Calculations on a rearranged form of amorphous SiO2 with OH, after adsorbing 0.7 HCl per nm² (1.45 nm² cell) with r²SCAN+rVV10 (remark: a rebuilt layer, which a real surface needn't reach; from a provisional projection; one patch of a glass that a learned potential made) yield an average ICOHP of the Cl-Si bonds for added Cl coordinated to 1 Si of -7.88 eV and an ICOBI-derived mean bond order of Cl–Si bonds formed by added Cl having 1 Si in the first coordination shell of 0.87.